Calculated properties

Crystal, Symmetry, Case, Theory, Remark, Result
cubic KTlLiRhF₆, "F-43m, #216", -, MS-B86bl, -, electron effective mass m* 2.08 m_e
tetragonal Y₃Au₂Al, "P4/mmm, #123", "neutral Al on the Au site, 24-atom supercell", WC, -, DOS near EF (about ±0.4 eV) 0.657 states/eV per atom
Y2Cr2C3, C2/m, "P substituting for C (3-fold site), 1 in 12", GGA-PBEsol, -, DOS near EF (about ±0.4 eV) 0.620 states/eV per atom
HfZrN, P3m1, "(11-20) surface, 4.8 Å film", GGA-PBEsol, -, theoretical Eg 0.00 eV
FeNi4, C2/m, "(100) surface, 10.7 Å film", PET-OMat-S (machine-learned potential), -, specific surface energy 2.43 J/m2
monoclinic Ga₆N₅Sb, "Pm, #6", "neutral Ga monovacancy (site 4 of 6), 24-atom supercell, referenced to the pure elements", MACE-MPA-0 (machine-learned potential), -, E_f 2.73 eV
tetragonal Ba₂CuGa₃Ge₄, "P-4m2, #115", -, r²SCAN, -, B0 60 GPa
hafnon (hafnium orthosilicate), -, "Rh substituting for Hf, 1 out of 8", r2SCAN+D3(BJ), -, total magnetic moment per cell 1 Bohr magnetons; maximum local spin moment 0.552 Bohr magnetons
trigonal Mn₂CoO₆, "P-31m, #162", "freestanding sheet, 1L", rev-vdW-DF2+SOC, "doubtful: the run may have ended in a false, metastable or unconverged electronic or spin state", magnetic moment 0.56 μ_B/atom
Sc4Pt2Ag, R-3m, "(10-11) surface, 11.8 Å film", GGA-PBEsol, -, ⟨dNN⟩ 2.681 Å; geometric slab thickness excluding atomic radii 10.87 Å; shortest nearest-neighbor distance 2.530 Å
MgSc4PtCu2, R-3m, "(10-10) surface, 4.0 Å film", HISS, -, DOS near EF (about ±0.2 eV) 0.845 states/eV per atom
Fe2Co3Pd, P3m1, -, PET-OMat-S (machine-learned potential), -, B0 106 GPa